Formula	Space group	Case	Theory	Remark	Result
ordered Mg0.25Zn0.75SnAs2	No. 1	-	r²SCAN	-	m_h* (harmonic average over directions) 0.111 m0
scandium zirconium tantalum oxide (ScZrTaO6)	No. 102	+2.4% isotropic strain within the (001) plane	MACE-MPA-0+D3(BJ) (machine-learned potential)	without LO-TO splitting	highest Γ-point phonon frequency 772 cm-1